orthorhombic Lu<sub>3</sub>B<sub>5</sub>O<sub>12</sub> [Pmna] by r2SCAN => formation energy -3.1 eV/atom
ScZr2Rh5 [Pbam] by r2SCAN => mean Bader basin volume (Sc) 9.6 Å³, mean Bader basin volume (Zr) 12.5 Å³, mean Bader basin volume (Rh) 18.8 Å³